Calculated properties

intermetallic Ba3Zn3Ga2 (space group Cmcm, no. 63)
functional: r²SCAN
wavelength (dip in reflectance): 620 nm
reflectance (dip in reflectance): 43 %

Mg2Co2Si (space group P4/mbm)
functional: r²SCAN
mean Bader charge (Mg): 1.56 e
mean Bader charge (Co): -1.38 e
mean Bader charge (Si): -0.35 e

Tl2GaTiBr6 (thallium gallium titanium bromide) (space group P-1, no. 2)
functional: r2SCAN+U+rVV10
mean electron mass: 3.40 electron masses

LaPd2Sb (space group R-3m)
functional: r²SCAN
wavelength (dip in reflectance): 520 nm
reflectance (dip in reflectance): 29 %

intermetallic CoSn4Bi (space group C2/c, no. 15)
functional: r²SCAN
states at the Fermi level: 0.55 per eV per atom

intermetallic Sr2Ir3ZnSn4 (space group P-4m2, no. 115)
functional: r²SCAN
states at Fermi level with spin-orbit coupling: 0.59 per eV per atom

Ba2ThHfO6 (barium thorium hafnium oxide) (space group I4/m, no. 87)
functional: r²SCAN
mean Bader basin volume (Ba): 23.8 Å³
mean Bader basin volume (Th): 17.3 Å³
mean Bader basin volume (Hf): 9.9 Å³
mean Bader basin volume (O): 14.9 Å³

intermetallic AgGa3 (space group Pm-3m, no. 221)
functional: r²SCAN
reflectance (450 nm): 86 %
reflectance (550 nm): 85 %
reflectance (633 nm): 81 %
reflectance (650 nm): 82 %

CaMgAl4 (space group F-43m)
functional: r²SCAN
energy of formation: -0.16 eV per atom

intermetallic LaFe2Al10 (space group Cmcm, no. 63)
functional: r²SCAN
electrons per atom (filled shells, Al 3p): 2.2
band centre from the Fermi level (filled shells, Al 3p): -4.02 eV

CeAm5N6 (cerium americium nitride) (space group C2/m, no. 12)
functional: r²SCAN
site moments (Ce): 0.43 μB

Fr2NaCrCl6 (francium sodium chromium chloride) (space group Fm-3m, no. 225)
functional: r2SCAN+U+rVV10
largest spin moment within a sphere: 2.75 μB

intermetallic Sc4RhPd2 (space group Cmmm, no. 65)
functional: r²SCAN
electrons per atom (filled shells, Sc 3d): 1.8
band centre from the Fermi level (filled shells, Sc 3d): -2.03 eV
electrons per atom (filled shells, Rh 4d): 8.4
band centre from the Fermi level (filled shells, Rh 4d): -2.70 eV
electrons per atom (filled shells, Pd 4d): 9.3
band centre from the Fermi level (filled shells, Pd 4d): -3.90 eV

intermetallic Y3Rh2 (space group R-3, no. 148)
functional: r²SCAN
electrons per atom (filled shells, Y 4d): 1.9
band centre from the Fermi level (filled shells, Y 4d): -2.20 eV
electrons per atom (filled shells, Rh 4d): 8.5
band centre from the Fermi level (filled shells, Rh 4d): -2.51 eV

Fr2NiH6 (space group Fm-3m)
functional: r²SCAN
field gradient Vzz (Fr): 0.00 ×10²¹ V/m²
field gradient Vzz (Ni): 0.00 ×10²¹ V/m²
field gradient Vzz (H): 1.19 ×10²¹ V/m²
field gradient's asymmetry (H): 0.00
quadrupole coupling size (H): 0.082 MHz
highest NQR line (H): 0.062 MHz

Rb2SrNp2O7 (rubidium strontium neptunium oxide) (space group I4/mmm, no. 139)
functional: r²SCAN
calculated least direct gap: 0.80 eV
calculated band gap with spin-orbit coupling: 0.00 eV